formula, symmetry, theory, formation energy [eV per atom]
GaPd₂Sc₄, R3̄m, r2SCAN, -0.66